Computed values

Within r2SCAN+rVV10, Sb5Se (Imm2) is found to have an electric field gradient Vzz at Se of 14.2 ×10²¹ V/m² and a ηQ(Se) of 0.25.

Within DFT (r2SCAN), Y2PdGa2 (P4/mbm) (remark: elastically unstable) is found to have an elastic constant C11 of 79.9 GPa, an elastic constant C12 of 120 GPa, an elastic constant C13 of 61.6 GPa, an elastic constant C33 of 143 GPa, an elastic constant C44 of 59.7 GPa and an elastic constant C66 of 53.5 GPa.

Within DFT (r2SCAN), Y2AgGe2 (P4/mbm) is found to have a volume-normalized absorption cross section of a small nanosphere in water (400–700 nm) of 13 μm²/μm³ and a volume-normalized absorption cross section of a small nanosphere in water (700–1350 nm) of 8.1 μm²/μm³.

Fe2Ni9Ga (P4/mmm) was studied in DFT (r2SCAN), where its unscreened free-carrier plasma energy ħω_p equals 4.99 eV, its lowest of the three principal unscreened plasma energies equals 4.69 eV, its lowest plasmon frequency equals 12.02 eV, its LSPR quality factor −ε′/ε″ (λ = 633 nm) equals 0.48, its solar-weighted absorptance of an optically thick sample equals 32 % and its visible transmittance T_vis at a film thickness of 10 nm equals 16 %.